DFT results

* Br$_{2}$ClIn in C2, no. 5: Hartree-Fock (remark: doubtful: it includes the strain energy of another functional's geometry) mixing enthalpy with respect to C2/m InCl$_{3}$ and C2/m InBr$_{3}$ 2.311 meV per atom